Calculated properties

formula, symmetry, system, theory, remark, result
CaFe2Si2N, I4/mmm, -, MS-PBEl, -, density of states N(E) averaged over approximately E_F ± 0.2 eV 0.229 states/eV per atom; spin polarisation near the Fermi level 4.49 %; highest spin moment of any atom 1.731 μ_B
HfSnPtSeS5, P1, -, r²SCAN+rVV10, -, cell volume per atom 23 Å3/atom
NaScPb2O6, R3, +1% (10-10) biaxial strain, r²SCAN, -, lowest zone-center optical phonon frequency (negative if imaginary) 121.9 1/cm; ⟨ε_∞⟩ 5.696; static refractive index n(0) averaged over directions 2.386
Cd5Hg2S6Se, Imm2, -, HSE, -, maximum first-shell bond length around selenium 2.652 Å
Nb2Al, I4/mmm, -, GGA-PBEsol, without LO-TO splitting, ω_max(Γ) 310 1/cm
SrPb2SnTe4, P4/mmm, -, r²SCAN+rVV10, -, computed band gap 0.9 eV
cubic magnesium dioxide, -, "(001) biaxial strain, ε_∥ = -1.5%, ε_⊥ = 0", r²SCAN, without LO-TO splitting, ω_max(Γ) 926 1/cm
Na2CuAsS4, I-42m, -, GGA-PBEsol, -, hole effective mass (harmonic mean over directions) 1.712 m_0
Sn2CSi, P-6m2, -, HSE, -, density of states N(E) averaged over approximately E_F ± 0.2 eV 0.091 states/eV per atom
Ta3W2Mo, P3m1, -, PET-MAD-S 1.6 (machine-learned potential), -, lowest zone-center optical phonon frequency (negative if imaginary) 114.9 1/cm
Cs2SnCd2Te4, C2/m, -, r²SCAN, -, formation energy per atom -0.8 eV/atom
GeSb2S2Te2, R3m, -, r²SCAN+rVV10, without LO-TO splitting, ω_max(Γ) 249 1/cm